Simulation summary

## NaLiCr2F8 (space group Immm)
HSEsol results
remark: doubtful: it includes the strain energy of another functional's geometry
ΔH_mix relative to LiCrF4 (P2/m) and NaCrF4 (P2/m): 9.914 meV atom⁻¹